| formula | case | theory | Bader net atomic charge (NAC) of Zr [e] | Σq_Bader over the ligands [e] | distance the Zr atom is displaced outwards [Å] | bond length from the Zr atom to its nearest bonded surface atom [Å] | residual coordination number of the Zr atom to the surface |
|---|---|---|---|---|---|---|---|
| ZrF₄ (β polymorph), (100) surface | top Zr atom (originally bonded to 6 F) carrying 1 NMe2 (the surface has 1 F fewer), 1.54 nm² cell | r2SCAN+rVV10 | 2.70 | -0.33 | 0.04 | 2.06 | 5 |